DFT results

When Ta4InSe4S4 (space group F-43m) is calculated with DFT (PBEsol), the lowest optical phonon at the zone centre (negative if imaginary) is -75.68 cm⁻¹.
We ran SevenNet-l3i5 (machine-learned potential) on Fe₅Co₃PdNi (space group P4mm) and found that its lowest optical phonon at the zone centre (negative if imaginary) is 71.56 cm⁻¹.
We ran DFT (PBEsol) on CaYRh4Sn2 (space group P-6m2) and found that its lowest optical phonon at the zone centre (negative if imaginary) is 56.87 cm⁻¹.
We ran r2SCAN meta-GGA on Ti₂PdCu₂Zn₂ (space group R3̄m) and found that its lowest optical phonon at the zone centre (negative if imaginary) is 96.31 cm⁻¹.
We ran DFT (PBEsol) on ScTi₄Rh₅ (space group P4/mmm) and found that its lowest optical phonon at the zone centre (negative if imaginary) is 48.22 cm⁻¹.
When HfNb₂VN₄ (space group P3m1) is calculated with DFT (PBEsol), the lowest optical phonon at the zone centre (negative if imaginary) is 94.48 cm⁻¹.
We ran PET-OMat-S (machine-learned potential) on RuPdGa2 (space group Fm-3m) and found that its lowest optical phonon at the zone centre (negative if imaginary) is 146.9 cm⁻¹.
We ran DFT (PBEsol) on CaZnSn (space group Pnma) and found that its lowest optical phonon at the zone centre (negative if imaginary) is 65.81 cm⁻¹.
We ran DFT (PBEsol) on MgBe₂Te₃ (space group Cc) and found that its lowest optical phonon at the zone centre (negative if imaginary) is 53.44 cm⁻¹.
We ran DFT (PBEsol) on Hf₃Nb₂C₃N₂ (space group I4/mmm) and found that its lowest optical phonon at the zone centre (negative if imaginary) is 97.59 cm⁻¹.
We ran DFT (PBEsol) on NbVFe2 (space group P4/mmm) and found that its lowest optical phonon at the zone centre (negative if imaginary) is 145.1 cm⁻¹.
When Co₂Pt₂Ni₃ (space group I4/mmm) is calculated with EAM (force field), the lowest optical phonon at the zone centre (negative if imaginary) is 69.45 cm⁻¹.
We ran DFT (PBEsol) on CuGa₂AsSe₂ (space group Cmc2₁) and found that its lowest optical phonon at the zone centre (negative if imaginary) is 43.29 cm⁻¹.
We ran PET-OMat-S (machine-learned potential) on Co₃NiCu₃ (space group I4mm) and found that its lowest optical phonon at the zone centre (negative if imaginary) is 81.79 cm⁻¹.
When TiPd₂Zn₃ (space group P4mm) is calculated with MACE-MPA-0 (machine-learned potential), the lowest optical phonon at the zone centre (negative if imaginary) is 81.65 cm⁻¹.
When HgZn2S3 (space group Fdd2) is calculated with MACE-MPA-0+D3(BJ) (machine-learned potential), the lowest optical phonon at the zone centre (negative if imaginary) is 31.81 cm⁻¹.
When GaNbO4 (space group Pnc2) is calculated with SevenNet-l3i5 (machine-learned potential), the lowest optical phonon at the zone centre (negative if imaginary) is 88.47 cm⁻¹.
When RbK2I3 (space group Immm) is calculated with DFT (PBEsol), the lowest optical phonon at the zone centre (negative if imaginary) is 37.21 cm⁻¹.
When Cr2HfVN4 (space group R3m) is calculated with PET-OMat-S (machine-learned potential), the lowest optical phonon at the zone centre (negative if imaginary) is 85.96 cm⁻¹.
We ran SevenNet-0+D3(BJ) (machine-learned potential) on Sr₂CdTeO₆ (space group C2/m) and found that its lowest optical phonon at the zone centre (negative if imaginary) is 76.30 cm⁻¹.
When LuBiO3 (space group Pnma) is calculated with SevenNet-0+D3(BJ) (machine-learned potential), the lowest optical phonon at the zone centre (negative if imaginary) is 52.65 cm⁻¹.
When Rh₂Pt (space group Pnma) is calculated with PET-OMat-S (machine-learned potential), the lowest optical phonon at the zone centre (negative if imaginary) is 82.47 cm⁻¹.
We ran DFT (PBEsol) on FePt4Ni3 (space group I4/mmm) and found that its lowest optical phonon at the zone centre (negative if imaginary) is 84.41 cm⁻¹.
We ran SevenNet-l3i5 (machine-learned potential) on ScV₂ (space group I4/mmm) and found that its lowest optical phonon at the zone centre (negative if imaginary) is 138.0 cm⁻¹.
When RbTl2F7 (space group Cmmm) is calculated with DFT (PBEsol) (remark: doubtful: two programs disagree under PBEsol), the lowest optical phonon at the zone centre (negative if imaginary) is -48.77 cm⁻¹.
When ZnAlNO (space group Pca21) is calculated with MACE-MPA-0 (machine-learned potential), the lowest optical phonon at the zone centre (negative if imaginary) is 117.5 cm⁻¹.
When Ti₄WMn₅ (space group P4/mmm) is calculated with MACE-MPA-0 (machine-learned potential), the lowest optical phonon at the zone centre (negative if imaginary) is 56.81 cm⁻¹.
We ran PET-MAD-S 1.6 (machine-learned potential) on RuCu₂Al₆ (space group P3̄m1) and found that its lowest optical phonon at the zone centre (negative if imaginary) is 91.05 cm⁻¹.
When Mg₂LaAs₂ (space group P3̄m1) is calculated with PET-MAD-S 1.6 (machine-learned potential), the lowest optical phonon at the zone centre (negative if imaginary) is 107.7 cm⁻¹.
When Ni5GaSe2 (space group I4/mmm) is calculated with rVV10, the lowest optical phonon at the zone centre (negative if imaginary) is 78.70 cm⁻¹.
When CuNb₂Se₆ (space group C2/m) is calculated with rVV10, the lowest optical phonon at the zone centre (negative if imaginary) is 56.53 cm⁻¹.
When Mg₃PdZn (space group C2/m) is calculated with PET-OMat-S (machine-learned potential), the lowest optical phonon at the zone centre (negative if imaginary) is 36.57 cm⁻¹.